First-principles data

According to GGA-PBEsol, the A step (close-packed, with a square microfacet) on the (111) surface of CoSi2 (fluorite structure, unreconstructed, terrace ending in a whole Si-Co-Si layer, one layer high, from the vicinal (113) surface with terraces 5.4 Å wide, third lowest-energy edge termination in PBEsol at midway chemical potentials, whose least coordinated atom is Co with 4 neighbours, with 1 fewer Si atom per period than the crystal and its terraces would have, mean over the Si atoms with 9 neighbours within 2.76 Å) has a z − z_bulk (z along the outward normal of the vicinal surface) of -0.03 Å and a mean signed deviation of bond lengths from their bulk values of -1.1 %.
At the r²SCAN level, the (1 1 0) face of Al3Sc intermetallic (space group Pm-3m) (L12 structure, 17.3 Å slab, relaxed in the 1×1 cell, cut between atomic planes 1.44 Å apart, with Al and Sc outermost on one side and Al on the other, on the side cut with Al outermost, for the outermost Al atom) shows a vertical shift from the bulk lattice site (positive towards the vacuum) of -0.04 Å, an in-plane displacement from the bulk position of 0.06 Å, a q_Bader of -0.31 e and a shortest Al-Al interatomic distance of 2.736 Å.
According to GGA-PBEsol, the A step (close-packed, with a square microfacet) on the (111) surface of NiSi2 (fluorite structure, unreconstructed, terrace ending in a whole Si-Ni-Si layer, one layer high, from the vicinal (112) surface with terraces 8.8 Å wide, lowest-energy edge termination in PBEsol at midway chemical potentials, whose least coordinated atom is Si with 5 neighbours, stoichiometric, for the Si atom with 6 neighbours within 2.80 Å) has a z − z_bulk (z along the outward normal of the vicinal surface) of -0.10 Å and a mean signed deviation of bond lengths from their bulk values of -1.6 %.
According to GGA-PBEsol, the step along [011] on the Al-ended (100) surface of RuAl (space group Pm-3m) (unreconstructed, one layer high, from the vicinal (6 -1 1) surface with terraces 12.6 Å wide, third lowest-energy edge termination in PBEsol at midway chemical potentials, whose least coordinated atom is Al with 7 neighbours, with 1 fewer Al atom per period than the crystal and its terraces would have, for the Al atom with 10 neighbours within 3.09 Å) has a z − z_bulk (z along the outward normal of the vicinal surface) of -0.08 Å and a mean signed deviation of bond lengths from their bulk values of -1.2 %.
According to GGA-PBEsol, a kink in the A-type step on the (111) surface of Cu (space group Fm-3m) (unreconstructed (15 13 23) stepped surface with a kink every 11.4 Å and 8.3 Å terraces, for the Cu atom having 6 neighbors inside a 3.03 Å radius) has a z − z_bulk (z along the outward normal of the vicinal surface) of -0.16 Å, a mean signed deviation of bond lengths from their bulk values of -2.8 % and a mean energy of the filled d states (EF set to zero) of -2.33 eV.
According to GGA-PBEsol, the [1-10] step on the (110) surface of NiAl intermetallic (space group Pm-3m) (unreconstructed single-layer step, vicinal (4 4 -1) surface, terrace width 11.4 Å, second most stable edge termination in PBEsol at mid-range chemical potentials, lowest-coordinated atom Ni (CN 7), deficit of 0.5 Al atoms per period relative to bulk and terraces, for the Ni atom with CN 13 (cutoff 2.98 Å)) has a z − z_bulk (z along the outward normal of the vicinal surface) of 0.08 Å, a mean signed deviation of bond lengths from their bulk values of 0.3 % and a mean energy of the filled d states (EF set to zero) of -2.04 eV.
At the GGA-PBEsol level, the step along [1-11] on the (110) surface of MoSi2 (C11b structure, unreconstructed, one layer high, from the vicinal (4 3 -1) surface with terraces 13.7 Å wide, lowest-energy edge termination in PBEsol at midway chemical potentials, whose least coordinated atom is Si with 5 neighbours, stoichiometric, mean over the Mo atoms with 8 neighbours within 3.13 Å) shows a z − z_bulk (z along the outward normal of the vicinal surface) of -0.11 Å, a mean signed deviation of bond lengths from their bulk values of -1.1 % and a mean energy of the filled d states (EF set to zero) of -2.38 eV.
At the GGA-PBEsol level, the [01-1] step (for a miscut toward (111)) on the (211) surface of Mo (space group Im-3m) (average over 8-fold coordinated Mo atoms (neighbors within 3.25 Å) on the stepped (855) surface with 11.7 Å wide terraces and unreconstructed single-layer steps) shows a z − z_bulk (z along the outward normal of the vicinal surface) of -0.18 Å, a mean signed deviation of bond lengths from their bulk values of -3.1 % and a mean energy of the filled d states (EF set to zero) of -2.22 eV.
According to r²SCAN, the (112) surface of WSi2 (space group I4/mmm) (C11b structure, 15.7 Å slab, relaxed in the 1×1 cell, cut between atomic planes 0.67 Å apart, with Si outermost on both sides, for the Si atom 1.98 Å below the outermost atom) has a vertical shift from the bulk lattice site (positive towards the vacuum) of 0.11 Å, an in-plane displacement from the bulk position of 0.04 Å, a q_Bader of 0.06 e and a minimum Si-W distance of 2.472 Å.
According to r²SCAN, the (1 0 1) face of NiSi (nickel silicide) (space group Pnma) (MnP-type structure, axes b < a < c, 18.8 Å slab, relaxed in the 1×1 cell, cut between atomic planes 0.71 Å apart, with Si outermost on both sides, for the Ni atom 0.68 Å below the outermost atom) has a vertical shift from the bulk lattice site (positive towards the vacuum) of -0.08 Å, an in-plane displacement from the bulk position of 0.04 Å, a q_Bader of -0.33 e and a minimum Ni-Si distance of 2.299 Å.
According to GGA-PBEsol, the [010] step on the (100) surface of TiN (titanium nitride) (space group Fm-3m) (average over 5-fold coordinated N atoms (neighbors within 2.53 Å) on the stepped (501) surface with 10.5 Å wide terraces and unreconstructed single-layer steps) has a z − z_bulk (z along the outward normal of the vicinal surface) of 0.03 Å and a mean signed deviation of bond lengths from their bulk values of -0.4 %.
At the r²SCAN level, the (110) surface of ZnSe (space group F-43m) (18.0 Å slab, relaxed in the 1×1 cell, cut between atomic planes 2.00 Å apart, with Zn and Se outermost on both sides, for the outermost Se atom) shows a vertical shift from the bulk lattice site (positive towards the vacuum) of 0.16 Å, an in-plane displacement from the bulk position of 0.10 Å, a q_Bader of -0.75 e and a minimum Se-Zn distance of 2.383 Å.
According to GGA-PBEsol, the close-packed step with a triangular microfacet (type B) between (111) terraces of Rh (space group Fm-3m) (7-fold coordinated Rh atom (neighbors within 3.20 Å) on the stepped (221) surface with 7.7 Å wide terraces and unreconstructed single-layer steps) has a z − z_bulk (z along the outward normal of the vicinal surface) of -0.12 Å, a mean signed deviation of bond lengths from their bulk values of -2.0 % and a mean energy of the filled d states (EF set to zero) of -2.36 eV.
At the GGA-PBEsol level, the [1-210] step (for a miscut toward (10-10)) on the (10-11) surface of Ru (space group P6_3/mmc) (6-fold coordinated Ru atom (cutoff 3.15 Å) on the unreconstructed (40-43) vicinal surface, monolayer-high steps, 18.2 Å wide terraces with closely spaced top two planes, edge termination second lowest in PBEsol energy, with 6-fold coordinated Ru as its least coordinated atom) shows a z − z_bulk (z along the outward normal of the vicinal surface) of -0.14 Å, a mean signed deviation of bond lengths from their bulk values of -2.7 % and a mean energy of the filled d states (EF set to zero) of -2.33 eV.
According to r²SCAN, the (1 0 0) face of RuSi (ruthenium silicide) (space group Pm-3m) (slab thickness 17.5 Å, surface cell 1×1, ions relaxed, plane spacing d = 1.46 Å at the cut, as-cut terminations Ru and Si, Si side, Ru atom at depth 1.49 Å (outermost atom at 0)) (remark: r2SCAN probably overstates the clean faces' magnetism) has a vertical shift from the bulk lattice site (positive towards the vacuum) of -0.01 Å, an in-plane displacement from the bulk position of 0.00 Å, a q_Bader of -0.88 e and a minimum Ru-Si distance of 2.505 Å.
At the r²SCAN level, an Al(3 1 0) slab (space group Fm-3m) (15.8 Å slab model cut between planes separated by 0.63 Å, positions optimized in a (1×1) cell, aluminum site 1.05 Å deeper than the outermost atom) shows a vertical shift from the bulk lattice site (positive towards the vacuum) of 0.09 Å, an in-plane displacement from the bulk position of 0.03 Å, a q_Bader of 0.08 e and a shortest Al-Al interatomic distance of 2.746 Å.
At the GGA-PBEsol level, the [1-10] step on the (110) surface of W (space group Im-3m) (9-fold coordinated W atom (neighbors within 3.28 Å) on the stepped (3 3 -2) surface with 4.7 Å wide terraces and unreconstructed single-layer steps) shows a z − z_bulk (z along the outward normal of the vicinal surface) of -0.12 Å, a mean signed deviation of bond lengths from their bulk values of -2.3 % and a mean energy of the filled d states (EF set to zero) of -2.47 eV.
According to r²SCAN, the (1 0 0) face of SrTiO3 (strontium titanium oxide) (space group Pm-3m) (cubic perovskite structure, 15.6 Å slab, relaxed in the 1×1 cell, cut between atomic planes 1.95 Å apart, with Sr and O outermost on one side and Ti and O on the other, on the side cut with Sr and O outermost, for the Sr atom 0.20 Å below the outermost atom) (remark: in r2SCAN the structure is unstable, or nearly so, even before it's strained; may depend on the slab's thickness) has a vertical shift from the bulk lattice site (positive towards the vacuum) of -0.20 Å, an in-plane displacement from the bulk position of 0.00 Å, a q_Bader of 1.61 e and a minimum Sr-O distance of 2.622 Å.
According to r²SCAN, the (1 1 1) face of NbC (niobium carbide) (space group Fm-3m) (asymmetric 15.5 Å slab cleaved across an interlayer gap of 1.29 Å to expose carbon and niobium faces, positions optimized in the 1×1 cell, niobium face, Nb atom nearest the vacuum) has a vertical shift from the bulk lattice site (positive towards the vacuum) of -0.11 Å, an in-plane displacement from the bulk position of 0.00 Å, a q_Bader of 1.01 e and a minimum Nb-C distance of 2.132 Å.
At the GGA-PBEsol level, the [011] step on the (100) surface of Ir (space group Fm-3m) (7-fold coordinated Ir atom (neighbors within 3.25 Å) on the stepped (3 -1 1) surface with 4.1 Å wide terraces and unreconstructed single-layer steps) shows a z − z_bulk (z along the outward normal of the vicinal surface) of -0.18 Å, a mean signed deviation of bond lengths from their bulk values of -2.7 % and a mean energy of the filled d states (EF set to zero) of -2.94 eV.